DFT results

| Crystal | System | Functional | Remark | Result |
|---|---|---|---|---|
| Sn2 cluster on H-terminated Si(111) (one H per top Si atom) | putative global minimum, unreacted with the surface | HSE06+D3(BJ)//r2SCAN+rVV10 | the same calculation in r2SCAN+rVV10 missed its lab check; rests on an intact structure that is metastable against reacting with the surface | binding energy per atom against isolated adatoms (positive if bound) 0.79 eV; energy to detach one atom as an isolated adatom 1.58 eV; binding energy per atom against free atoms (positive if bound) 1.71 eV |
| Sn5 cluster adsorbed on clean TiN(100) | putative global minimum, unreacted with the surface | r2SCAN+rVV10 | this method missed its lab check; a larger cell may hold a lower, longer shape | binding energy per atom against isolated adatoms (positive if bound) 0.19 eV; energy to detach one atom as an isolated adatom 0.12 eV; binding energy per atom against free atoms (positive if bound) 3.20 eV; energy to split into adsorbed clusters of 3 and 2 atoms -0.03 eV |
| 2-atom Ni cluster on α-SiO<sub>2</sub>(101) (cristobalite) with a surface F density of 4.9 nm⁻² | putative global minimum, unreacted with the surface | r2SCAN+rVV10 | this method missed its lab check; an atom lies within the surface; includes the cost of raising sunken adatoms to the surface; rests on an intact structure that is metastable against reacting with the surface; the flat form isn't level | binding energy per atom against isolated adatoms (positive if bound) 0.73 eV; energy to detach one atom as an isolated adatom 1.46 eV |